crystal & space group & system & theory & remark & result \\
\hline
gaseous W(CO)3(NH3) & - & name: amminetricarbonyltungsten & ωB97X-D3(BJ) & - & zero-point energy EZP 1.740 eV \\
the gas-phase dissociative electron attachment e⁻ + TaOF2 → TaOF + F⁻ & - & - & CCSD(T)//ωB97X-D3(BJ) & not checked against measurements & thermodynamic threshold energy at 0 K 3.30 eV \\
bare W(110) versus amorphous Si3N4 with 4.3 NH2 and 4.3 NH per nm² & - & initial uptake of HfCl4 after the inhibitor benzotriazole (100 Pa; a full layer wherever it stays), precursor pressure of 10 Pa & transition-state theory on optB88-vdW//r²SCAN+rVV10 (no better than guessing on published processes) & r2SCAN+rVV10 missed its lab check on sticking probabilities; first steps on ideal surfaces, not a film's selectivity; one patch of a glass that a learned potential made; the slab has a lower form; this approach missed its lab check on selectivity; uptake on Si3N4 is rough; uptake on W(110) may be too high & log10 of the relative uptake rate on W(110) versus Si3N4 at 150 °C 20.2 \\
gaseous Hf(MeCp)(NH2)3 & - & - & PBE0-D3(BJ) & - & d_min(Hf-C), central atom to ligand 2.470 angstrom; upper end of the range of central Hf to ligand C distances 2.581 angstrom; R(Hf-N), central atom-ligand 2.038 angstrom; partial charge on the central Hf from IAO population analysis 1.40 e; atoms-in-molecules (AIM) charge of the central Hf atom 2.44 e \\
4H-SiC & P6_3mc & Ir interstitial defect (Ir(i)), total magnetic moment 0 μB for q = +1 and 1 μB for q = 0 & r²SCAN & - & offset ΔQ of the potential energy curve minima for charge states +1 and 0 3.48 amu^½ Å; largest atomic displacement between the +1 and 0 charge states 0.42 angstrom \\
skutterudite-type NiSb3 & - & r2SCAN-relaxed structure & LAK + Boltzmann transport with a constant mean free path & the same calculation in r2SCAN missed its lab check & ordinary Hall coefficient for ωcτ ≪ 1 at 295 K (RH < 0 for electrons) -7.33 ×10⁻¹⁰ m³/C \\
a-AlOF & - & reaction Al* + 3 F* + 3 C2H6(g) → Al vacancy + Al(C2H5)3(g) + 3 HF(g) at a top Al atom (originally bonded to 4 F and 2 O), rebuilt surface structure, A_cell = 1.39 nm² & r²SCAN+rVV10 & this method missed its lab check on which materials etch; one site of one small amorphous model & energy change of the overall reaction per etched atom 11.85 eV \\
NH3 on O-precovered Ru(0001) (7.9 O/nm²) & - & supercell area of 1.02 nm² & rev-vdW-DF2 & this method missed its lab check on clean surfaces & ΔE_ads (negative for stable adsorption) -1.44 eV; change in adsorption energy relative to the clean surface (positive = weaker binding) -0.25 eV \\
the reaction CH3N(C)CH2CNC* → CH3N(C)CH2C* + CN* on Ni(111) & - & - & harmonic transition-state theory on RPBE//rev-vdW-DF2 & - & log10 k_fwd (s⁻¹) at 200 °C 8.8; log10 k_fwd (s⁻¹) at 300 °C 9.6; log10 k_fwd (s⁻¹) at 400 °C 10.2; log₁₀(k_−1/s⁻¹), reverse step, per site with θ = 1 for each reacting adsorbate, T = 300 °C 5.4 \\
Si & - & divacancy (V(Si)–V(Si)), total magnetic moment 1 μB for q = -1 and 0 μB for q = -2 & HISS & the spin is unsure; may be a broken-symmetry spin state; such values missed their lab check & reorganisation energy λ for q = -1, starting at the q = -2 equilibrium geometry 0.17 eV; Huang–Rhys S of the final charge state -1 after a vertical transition at the geometry of charge state -2 13; effective harmonic phonon energy of the q = -1 potential energy curve in the -1/-2 configuration coordinate diagram 13 meV; reorganisation energy λ for q = -2, starting at the q = -1 equilibrium geometry 0.25 eV; Huang–Rhys S of the final charge state -2 after a vertical transition at the geometry of charge state -1 17; effective harmonic phonon energy of the q = -2 potential energy curve in the -1/-2 configuration coordinate diagram 15 meV \\
O3 adsorbed on a bare TiN(100) slab & - & coverage 0.86 per nm², reacted: split into 3 × O (on Ti), 2 O-O bonds opened & vdW-DF2 & the same calculation in r2SCAN+rVV10 missed its lab check; other products may be lower & energy of reactive adsorption from the gas phase, negative for exothermic adsorption -11.19 eV \\
Ge–O bond cleavage in Ge(OH)F2-OGe(OH)3 (a cluster model of GeO2) by H3PO4 in aqueous solution & - & 3 additional explicit H₂O, etchant at 1 mol L⁻¹, associative reaction path & r²SCAN-D4/SMD//B3LYP-D4 & this method missed its lab check; in ωB97M-V/SMD it lies below a neighboring minimum, so is no barrier from that side & free energy of TS4 (2 hydrogen transfers) relative to the isolated reactants at 25 °C -19.6 kJ mol⁻¹ \\